Calculated properties

formula & space group & system & functional & remark & result \\
\hline
carborundum (SiC) & P63mc, #186 & one C atom replacing one Si atom at the (0001)-plane stacking fault SF(4,1), 4H polytype, Zhdanov stacking sequence running towards the silicon face, in the 0 charge state & r²SCAN (VASP) & - & Bader charge of C (on the site nearest the fault plane) 0.1 e; shortest C-C distance (on the site nearest the fault plane) 1.681 Å; displacement of C off its site (on the site nearest the fault plane) 0.00 Å; Bader charge of C (far from the fault) 0.1 e; shortest C-C distance (far from the fault) 1.677 Å; displacement of C off its site (far from the fault) 0.01 Å \\
clean (0001) surface of ruthenium & - & C atom (bonded to O and W, and to 2 Ru of the surface) of intact adsorbed W(CO)6, coverage 0.99 × 10¹⁴ cm⁻² & r²SCAN on r²SCAN+rVV10 geometries & at best metastable, as a reacted form is lower & Bader charge of C (ground state) 0.55 e; Bader charge of C (with the core hole, counting its charge) -0.14 e; adsorbate's gain of Bader electrons with the core hole (which overstates the charge transfer) 1.05 \\
H/Si(100)-(2×1) (1 ML, one H per dimer atom) & - & C atom (in C3H6O2; bonded to 2 O and C, and to Si of the surface) of reacted EtCOOH (inserted into a surface Si-Si bond), coverage 0.85 × 10¹⁴ cm⁻² & r²SCAN on r²SCAN+rVV10 geometries & other products may be lower & Bader charge of C (ground state) 0.48 e; Bader charge of C (with the core hole, counting its charge) -0.24 e; adsorbate's gain of Bader electrons with the core hole (which overstates the charge transfer) 0.35 \\
α-cristobalite SiO2(101) surface with 4.9 single silanol groups per nm² & - & C atom (in C7H11Ru; bonded to 3 C and Ru; one of 2 alike) of the adsorbed product of the step O-H* + Ru(EtCp)(dmpd) → O-Ru(dmpd)* + EtCpH (dmpd = 2,4-dimethylpentadienyl), coverage 0.61 × 10¹⁴ cm⁻² & r²SCAN on r²SCAN+rVV10 geometries & the product may have lower forms & Bader charge of C (ground state) -0.09 e; Bader charge of C (with the core hole, counting its charge) -1.18 e; adsorbate's gain of Bader electrons with the core hole (which overstates the charge transfer) 0.18; range of the initial-state C 1s shifts over the like atoms (highest less lowest) 0.18 eV \\